DFT results

triclinic Na3BiO(OH)4·2H2O in P-1, no. 2 / r2SCAN+rVV10 / lowest zone-center optical phonon frequency: 35 1/cm / wavenumber of the highest vibrational mode at the Brillouin zone center with TO–LO splitting: 3762 1/cm
orthorhombic Mg2CoV2O8 in Cmce, no. 64 / r2SCAN+U / lowest zone-center optical phonon frequency: 130 1/cm